Simulation summary

Q: What does B3LYP-D4/C-PCM give for the second intermediate in the aqueous oxidation of the Si-Ge bond of Si(OH)-Ge at a corner of a ten-atom cage cut from silicon and capped with H, as on a (111) face, with Si elsewhere (a cluster model of SiGe) by H2O2 (3 further explicit waters, etchant at 1 mol/L, multistep oxidation; at this point: adduct)?
A: The Si–Ge(leaving group) distance is 2.530 Å.

Task: estimate the B3LYP-D4/C-PCM result for the intermediate of Si-Ge bond oxidation by H2O2 in water, computed on the Si(GeH3)(OH)2-GeH3 cluster model of SiGe (2 further explicit waters, etchant at 1 mol/L, multistep oxidation; at this point: adduct).
Answer: Si–Ge(leaving group) distance 2.481 Å

Task: estimate the B3LYP-D4/C-PCM result for the second transition state in the aqueous oxidation of the Si-Ge bond of Si(GeH3)2(OH)-GeH3 (a cluster model of SiGe) by H2O2 with HCl (3 further explicit waters, etchant at 1 mol/L, its parts already together, multistep oxidation; at this point: Si-O forms, Ge-O forms, Si-Ge breaks and O-O breaks) (remark: a structure keeps a stray imaginary mode).
Answer: Si–Ge(leaving group) distance 2.490 Å, magnitude of the imaginary vibrational frequency 482 cm^-1, d(Si–O) of the forming bond 2.893 Å and angle between the incoming and leaving groups at the reaction center 101 deg

Q: What does B3LYP-D4/C-PCM give for the second intermediate in the aqueous cleavage of the Si-Ge bond of Si(OH)3-GeH3 (a cluster model of SiGe) by water (helped by NH3) (3 further explicit waters, etchant at 1 mol/L, associative path; at this point: adduct)?
A: The Si–Ge(leaving group) distance is 2.415 Å.